DFT results

According to PBE0-D3(BJ) on r2SCAN+rVV10 geometries, the reaction Ge-O + HCl → Ge-Cl + H-O of one molecule with one Ge-O bond in vitreous GeO₂ (at one Ge–O–Ge linkage of 136°, 1.74 Å breaking bond selected for a low-energy final state, target Ge bonded to 4 O, leaving O to 2 Ge) (remark: not checked against measurements; a learned potential made the glass) has an energy of the molecular precursor state relative to the gas-phase molecule plus the empty glass of -0.44 eV.

At the PBE0-D3(BJ) on r2SCAN+rVV10 geometries level, the reaction Al-O + CH3OH → Al-OCH3 + H-O of one molecule with one Al-O bond in vitreous LaAlO₃ (at a representative 1.81 Å Al–O bond, attacked Al coordinated by 4 O, leaving O by 2 Al and 2 La at 94°, 97° and 158° to the bond) (remark: not checked against measurements; a learned potential made the glass; other bonds change too; the search is unsure in glasses with a metal) shows an energy of the molecular precursor state relative to the gas-phase molecule plus the empty glass of 1.73 eV.

At the r2SCAN+rVV10 level, the reaction Si-N + CH3OH → Si-OCH3 + H-N of one molecule with one Si-N bond in vitreous Si₂N₂O (at a typical 1.72 Å bond making Si–N–Si angles of 118° and 128°, target Si bonded to 4 N, leaving N to 3 Si) (remark: not checked against measurements; a learned potential made the glass) shows an energy of the molecular precursor state relative to the gas-phase molecule plus the empty glass of 2.65 eV.

According to rev-vdW-DF2 on r2SCAN+rVV10 geometries, the reaction B-O + HCl → B-Cl + H-O of one molecule with one B-O bond in borosilicate glass with an atomic ratio B:Si = 4:15 (modeled as Si₃₀B₈O₇₂) (one site chosen for a low-lying TS, bond length 1.36 Å, attacked B neighbors: 3 O, leaving O neighbors: 1 B + 1 Si, B–O–Si angle: 138°) (remark: not checked against measurements; the glass is a bond-switching model) has an energy of the molecular precursor state relative to the gas-phase molecule plus the empty glass of -0.42 eV.

According to PBE0-D3(BJ) on r2SCAN+rVV10 geometries, the reaction Ge-Ge + HF → Ge-F + H-Ge of one molecule with one Ge-Ge bond in vitreous GeSe (one typical bond, r = 2.55 Å, attacked Ge with CN_Se = 2 and CN_Ge = 2, leaving Ge with CN_Se = 3 and CN_Ge = 1, leaving-atom angles to the bond 105°/115°/132°) (remark: not checked against measurements; a learned potential made the glass) has an energy of the molecular precursor state relative to the gas-phase molecule plus the empty glass of 0.36 eV.

According to r2SCAN on r2SCAN+rVV10 geometries, the reaction Si-CH3 + CH3OH → Si-OCH3 + CH4 of one molecule with one Si-CH3 bond in organosilicate glass (SiCOH) with one methyl group to each Si (modelled as Si22C22O33H66) (at one 1.85 Å bond picked for a low product, with the attacked Si bonded to 3 O and 1 C, and the leaving C to 3 H and 1 Si at angles of 111°, 111° and 112° to the bond) (remark: not checked against measurements; the glass is a bond-switching model) has an energy of the molecular precursor state relative to the gas-phase molecule plus the empty glass of 0.30 eV.

According to rev-vdW-DF2 on r2SCAN+rVV10 geometries, the reaction Si-O + HBr → Si-Br + H-O of one molecule with one Si-O bond in SiCO glass without hydrogen (carbon content 9 at.%, represented by Si₄₂C₁₀O₆₄) (one typical bond, r = 1.67 Å, θ(Si–O–Si) = 131°, nearest neighbors of attacked Si: 3 O and 1 C, of leaving O: 2 Si) (remark: not checked against measurements; the glass is a bond-switching model) has an energy of the molecular precursor state relative to the gas-phase molecule plus the empty glass of -0.49 eV.

According to PBE0-D3(BJ) on r2SCAN+rVV10 geometries, the reaction Si-N + CH3OH → Si-OCH3 + H-N of one molecule with one Si-N bond in amorphous SiOCN with 11% H (modelled as Si40O40N18C10H14) (at one 1.75 Å bond picked for a low product, with the attacked Si bonded to 2 O and 2 N, and the leaving N to 3 Si at angles of 125° and 126° to the bond) (remark: not checked against measurements; the glass is a bond-switching model) has an energy of the molecular precursor state relative to the gas-phase molecule plus the empty glass of -0.77 eV.

At the r2SCAN on r2SCAN+rVV10 geometries level, the reaction Nb-O + H2 → Nb-H + H-O of one molecule with one Nb-O bond in amorphous Nb2O5 (at one 2 Å bond picked as typical, with the attacked Nb bonded to 6 O, and the leaving O to 2 Nb at an angle of 163° to the bond) (remark: not checked against measurements; a learned potential made the glass; the search is unsure in glasses with a metal) shows an energy of the molecular precursor state relative to the gas-phase molecule plus the empty glass of 0.55 eV.

At the PBE0-D3(BJ) on r2SCAN+rVV10 geometries level, the reaction Si-Si + H2 → Si-H + H-Si of one molecule with one Si-Si bond in a-SiOₓ (x = 1.75, Si₄₀O₇₀ model) (at one 2.33 Å bond picked for a low transition state and as typical, with the attacked Si bonded to 3 O and 1 Si, and the leaving Si to 2 O and 2 Si at angles of 103°, 113° and 114° to the bond) (remark: not checked against measurements; the glass is a bond-switching model) shows an energy of the molecular precursor state relative to the gas-phase molecule plus the empty glass of -0.12 eV.

At the rev-vdW-DF2 on r2SCAN+rVV10 geometries level, the reaction Se-Se + CH3OH → Se-OCH3 + H-Se of one molecule with one Se-Se bond in vitreous GeSe₂ (at one 2.31 Å bond picked for a low product, with the attacked Se bonded to 1 Se and 1 Ge, and the leaving Se to 1 Se and 1 Ge at an angle of 108° to the bond) (remark: not checked against measurements; a learned potential made the glass) shows an energy of the molecular precursor state relative to the gas-phase molecule plus the empty glass of -0.47 eV.

At the r2SCAN on r2SCAN+rVV10 geometries level, the reaction Si-H + NH3 → Si-NH2 + H2 of one molecule with one Si-H bond in a-Si:H with 10 at.% H (H₁₂Si₁₀₈ model) (at a 1.5 Å bond chosen as representative, where the Si under attack has one H neighbor at 1.50 Å and three Si at 2.35, 2.36 and 2.36 Å, and the leaving H is bound to 1 Si) (remark: not checked against measurements; a learned potential made the glass; some cells of the glass have a lower form) shows an energy of the molecular precursor state relative to the gas-phase molecule plus the empty glass of 1.44 eV.

According to PBE0-D3(BJ) on r2SCAN+rVV10 geometries, the reaction Hf-O + NH3 → Hf-NH2 + H-O of one molecule with one Hf-O bond in amorphous HfAl2O5 (at one 3.89 Å bond picked for a low transition state, with the attacked Hf bonded to 6 O, and the leaving O to 1 Al and 2 Hf at angles of 64°, 67° and 134° to the bond) (remark: not checked against measurements; a learned potential made the glass; other bonds change too; the search is unsure in glasses with a metal; counted from a lower form of the glass) has an energy of the molecular precursor state relative to the gas-phase molecule plus the empty glass of -0.54 eV.

At the r2SCAN on r2SCAN+rVV10 geometries level, the reaction S-S + HCl → S-Cl + H-S of one molecule with one S-S bond in vitreous GeS₂ (single S–S bond (2.05 Å) chosen for a low TS energy, attacked S with 1 S and 1 Ge neighbours, leaving S with 1 S and 1 Ge neighbours at an angle of 100° to the bond) (remark: not checked against measurements; a learned potential made the glass) shows an energy of the molecular precursor state relative to the gas-phase molecule plus the empty glass of 0.08 eV.

According to r2SCAN on r2SCAN+rVV10 geometries, the reaction Y-O + NH3 → Y-NH2 + H-O of one molecule with one Y-O bond in vitreous Y₂O₃ (one 2.33 Å Y–O bond selected for low product energy, attacked Y with 7 O neighbours, leaving O with 4 Y neighbours at 103°, 132° and 139° to the bond) (remark: not checked against measurements; a learned potential made the glass; other bonds change too; the search is unsure in glasses with a metal; includes a lasting rearrangement of the glass) has an energy of the molecular precursor state relative to the gas-phase molecule plus the empty glass of 0.48 eV.

At the rev-vdW-DF2 on r2SCAN+rVV10 geometries level, the reaction Ta-O + CH3OH → Ta-OCH3 + H-O of one molecule with one Ta-O bond in vitreous Ta₂O₅ (at a typical 2.11 Å bond making Ta–O–Ta angles of 104° and 127°, target Ta bonded to 6 O, leaving O to 3 Ta) (remark: not checked against measurements; a learned potential made the glass; other bonds change too; the search is unsure in glasses with a metal; includes a lasting rearrangement of the glass) shows an energy of the molecular precursor state relative to the gas-phase molecule plus the empty glass of 1.53 eV.

According to r2SCAN on r2SCAN+rVV10 geometries, the reaction Al-O + HBr → Al-Br + H-O of one molecule with one Al-O bond in vitreous Al₂SiO₅ (one 1.92 Å bond screened for low saddle-point and product energies, nearest neighbours 5 O for the attacked Al and 3 Al for the leaving O, whose remaining bonds lie 124° and 127° from this one) (remark: not checked against measurements; a learned potential made the glass; the search is unsure in glasses with a metal) has an energy of the molecular precursor state relative to the gas-phase molecule plus the empty glass of -0.24 eV.

According to rev-vdW-DF2 on r2SCAN+rVV10 geometries, the reaction Si-Si + H2S → Si-SH + H-Si of one molecule with one Si-Si bond in amorphous hydrogenated silicon carbide (a-SiC:H) containing 42 at.% hydrogen (Si₄₀C₄₄H₆₀ model) (at a representative 2.39 Å Si–Si bond, attacked Si coordinated by 1 H, 2 C and 1 Si, leaving Si by 2 C and 2 Si at 95°, 115° and 130° to the bond) (remark: not checked against measurements; the glass is a bond-switching model) has an energy of the molecular precursor state relative to the gas-phase molecule plus the empty glass of 0.35 eV.

At the r2SCAN on r2SCAN+rVV10 geometries level, the reaction Hf-O + H2S → Hf-SH + H-O of one molecule with one Hf-O bond in amorphous HfO2 (at one 2.01 Å bond picked as typical, with the attacked Hf bonded to 5 O, and the leaving O to 3 Hf at angles of 104° and 137° to the bond) (remark: not checked against measurements; a learned potential made the glass; other bonds change too; the search is unsure in glasses with a metal) shows an energy of the molecular precursor state relative to the gas-phase molecule plus the empty glass of 5.13 eV.

According to PBE0-D3(BJ) on r2SCAN+rVV10 geometries, the reaction Si-O + CH3OH → Si-OCH3 + H-O of one molecule with one Si-O bond in organosilicate glass (SiCOH) with CH2 as a quarter of its bridges (modelled as Si32C16O48H32) (at one 1.62 Å bond picked as typical, with the attacked Si bonded to 4 O, and the leaving O to 2 Si at an angle of 128° to the bond) (remark: not checked against measurements; the glass is a bond-switching model) has an energy of the molecular precursor state relative to the gas-phase molecule plus the empty glass of -0.50 eV.

According to rev-vdW-DF2 on r2SCAN+rVV10 geometries, the reaction Te-O + HF → Te-F + H-O of one molecule with one Te-O bond in vitreous TeO₂ (one bond selected for low ETS, r = 1.89 Å, CN(attacked Te) = 4 O, CN(leaving O) = 2 Te, θ(Te–O–Te) = 107°) (remark: not checked against measurements; a learned potential made the glass) has an energy of the molecular precursor state relative to the gas-phase molecule plus the empty glass of -0.74 eV.

At the rev-vdW-DF2 on r2SCAN+rVV10 geometries level, the reaction Zn-O + NH3 → Zn-NH2 + H-O of one molecule with one Zn-O bond in vitreous InGaZnO₄ (at a representative 2.01 Å Zn–O bond, attacked Zn coordinated by 4 O, leaving O by 2 Zn and 2 In at 107°, 118° and 127° to the bond) (remark: not checked against measurements; a learned potential made the glass; other bonds change too; the search is unsure in glasses with a metal) shows an energy of the molecular precursor state relative to the gas-phase molecule plus the empty glass of 2.69 eV.

At the r2SCAN on r2SCAN+rVV10 geometries level, the reaction Si-O + CH3OH → Si-OCH3 + H-O of one molecule with one Si-O bond in Si₃₆O₇₅H₆ model of amorphous SiO₂ with a 1:6 OH-to-Si ratio (scission of a representative 1.61 Å bond, with 4 O around the attacked silicon and 2 Si subtending 156° at the leaving oxygen) (remark: not checked against measurements; the glass is a bond-switching model) shows an energy of the molecular precursor state relative to the gas-phase molecule plus the empty glass of -0.14 eV.

According to rev-vdW-DF2 on r2SCAN+rVV10 geometries, the reaction La-O + H2O → La-OH + H-O of one molecule with one La-O bond in vitreous La₂Hf₂O₇ (single 2.42 Å bond chosen for low ETS, 6 O around the attacked La, 1 Hf and 2 La around the leaving O, whose other bonds make 104° and 131° with this one) (remark: not checked against measurements; a learned potential made the glass; other bonds change too; the search is unsure in glasses with a metal; the energy may include a settling of the glass) has an energy of the molecular precursor state relative to the gas-phase molecule plus the empty glass of -0.82 eV.

At the rev-vdW-DF2 on r2SCAN+rVV10 geometries level, the reaction La-O + H2S → La-SH + H-O of one molecule with one La-O bond in vitreous La₂Si₂O₇ (single 2.41 Å bond chosen for low ETS, 7 O around the attacked La, 1 Si and 2 La around the leaving O, whose other bonds make 97° and 121° with this one) (remark: not checked against measurements; a learned potential made the glass; other bonds change too; the search is unsure in glasses with a metal) shows an energy of the molecular precursor state relative to the gas-phase molecule plus the empty glass of -0.48 eV.

According to r2SCAN+rVV10, the reaction Si-O + H2S → Si-SH + H-O of one molecule with one Si-O bond in porous organosilica glass (SiCOH) with Me/Si = 2/3 (simulation cell: Si₂₇C₁₈O₄₅H₅₄) (one bond selected for low ETS, r = 1.61 Å, CN(attacked Si) = 4 O, CN(leaving O) = 2 Si, θ(Si–O–Si) = 146°) (remark: not checked against measurements; the glass is a bond-switching model) has an energy of the molecular precursor state relative to the gas-phase molecule plus the empty glass of -0.38 eV.

According to r2SCAN+rVV10, the reaction Ga-O + H2S → Ga-SH + H-O of one molecule with one Ga-O bond in amorphous Ga2O3 (at one 2.01 Å bond picked as typical, with the attacked Ga bonded to 6 O, and the leaving O to 3 Ga at angles of 107° and 131° to the bond) (remark: not checked against measurements; a learned potential made the glass; other bonds change too; the search is unsure in glasses with a metal) has an energy of the molecular precursor state relative to the gas-phase molecule plus the empty glass of 2.40 eV.

According to r2SCAN on r2SCAN+rVV10 geometries, the reaction Si-O + NH3 → Si-NH2 + H-O of one molecule with one Si-O bond in vitreous TiSi₂O₆ (scission of a representative 1.61 Å bond, with 4 O around the attacked silicon and 2 Si subtending 134° at the leaving oxygen) (remark: not checked against measurements; a learned potential made the glass; other bonds change too; the search is unsure in glasses with a metal; counted from a lower form of the glass) has an energy of the molecular precursor state relative to the gas-phase molecule plus the empty glass of -0.73 eV.

According to rev-vdW-DF2 on r2SCAN+rVV10 geometries, the reaction Si-O + CH3OH → Si-OCH3 + H-O of one molecule with one Si-O bond in borophosphosilicate glass with three B and two P to 14 Si (modelled as Si28B6P4O75) (at one 1.66 Å bond picked for a low transition state, with the attacked Si bonded to 4 O, and the leaving O to 1 P and 1 Si at an angle of 123° to the bond) (remark: not checked against measurements; the glass is a bond-switching model; other bonds change too; includes a lasting rearrangement of the glass) has an energy of the molecular precursor state relative to the gas-phase molecule plus the empty glass of -0.54 eV.

According to rev-vdW-DF2 on r2SCAN+rVV10 geometries, the reaction Y-O + NH3 → Y-NH2 + H-O of one molecule with one Y-O bond in vitreous Y₂Si₂O₇ (single representative site, r(Y–O) = 2.3 Å, 7 O on the attacked Y, 4 Y on the leaving O, angles to the bond 98°/105°/125°) (remark: not checked against measurements; a learned potential made the glass; other bonds change too; the search is unsure in glasses with a metal) has an energy of the molecular precursor state relative to the gas-phase molecule plus the empty glass of -0.14 eV.

At the rev-vdW-DF2 on r2SCAN+rVV10 geometries level, the reaction C=C + NH3 → C(NH2)-CH of one molecule with one C=C bond in amorphous C₉₆H₅₄ (a-C:H, [H] = 36 at.%) (at one 1.36 Å bond picked for a low transition state, with the attacked C bonded to 3 C, and the double bond's other C to 3 C at angles of 117° and 124° to the bond) (remark: not checked against measurements; the glass is a bond-switching model) shows an energy of the molecular precursor state relative to the gas-phase molecule plus the empty glass of 0.64 eV.

According to r2SCAN on r2SCAN+rVV10 geometries, the reaction Al-N + CH3OH → Al-OCH3 + H-N of one molecule with one Al-N bond in vitreous AlN (at one 1.9 Å bond picked for a low transition state, with the attacked Al bonded to 4 N, and the leaving N to 5 Al at angles of 85°, 96°, 104° and 133° to the bond) (remark: not checked against measurements; a learned potential made the glass; other bonds change too; the search is unsure in glasses with a metal) has an energy of the molecular precursor state relative to the gas-phase molecule plus the empty glass of 3.22 eV.